Computed values

With DFT (r2SCAN), we obtain for trigonal CaLaAu2As2 (P-3m1, no. 164) a N(E) within ~0.2 eV of E_F of 0.365 states/eV per atom. Calculations on hexagonal CsCdP (P-6m2, no. 187) with DFT-PBEsol yield a lowest q = 0 optical phonon frequency ν_opt (minus sign if imaginary) of 60.14 cm^-1. Calculations on triclinic AcAg2BSeS3 (P1, no. 1) with hybrid DFT (HSE06) (remark: doubtful) yield a mixing enthalpy with respect to I222 AcAg2BS4 and I222 AcAg2BSe4 of 3.781 meV/atom. Calculations on orthorhombic RuRhAl (Cmcm, no. 63) with DFT-PBEsol yield a lowest q = 0 optical phonon frequency ν_opt (minus sign if imaginary) of -87.27 cm^-1.